Simulation summary

CCSD(T)//ωB97X-D3(BJ) run on gas-phase dissociation NHMe → NMe + H, parent molecule: methylaminyl radical (remark: not checked against measurements) finished: bond strength (BDE, 0 K) = 3.58 eV
RPBE ΔSCF on r2SCAN+rVV10 geometries run on bare Ir(111), Ru atom (in C5H5Ru; bonded to 5 C, and to 3 Ir of the surface) of the adsorbed product of the step RuCp2 → Ru(C5H5)* + C5H5*, coverage 0.98 per nm² (remark: its lab check passed, but had no case like this; its calibration, in a metal, may not carry over; the product may have lower forms; less sure for a transition metal in a compound) finished: binding energy E_b of the ruthenium 3d5/2 level with respect to the Fermi energy after calibration to one experimental line = 279.70 eV